{"formula": "Nb3TaP4", "sg": "R-3m, no. 166", "xc": "optB88-vdW", "calculated VBM–CBM gap [eV]": 0.00}
{"formula": "2H-SiC", "sg": "P63mc", "xc": "RPBE", "calculated direct gap Eg,dir [eV]": 4.251, "lab value": "SiC (cubic, F-43m): smallest direct gap 6.0 eV (300 K)"}
{"formula": "WNbSe2Te2", "sg": "P-6m2, no. 187", "case": "under uniaxial strain of -1.5% in the [11-20] direction, other dimensions fixed", "xc": "rev-vdW-DF2", "mean nearest-neighbour distance [Å]": 2.666, "shortest center-to-vertex distance in the Te coordination polyhedron [Å]": 2.725, "maximum first-shell Te–neighbour separation r_max [Å]": 2.733}
{"formula": "YTaO4", "sg": "P21", "case": "+3.38% shear strain between [001] and [010]", "xc": "PET-MAD-S 1.6+D3(BJ) (machine-learned potential)", "elastic strain energy [meV per atom]": 3.174, "τ_shear [GPa]": 2.610}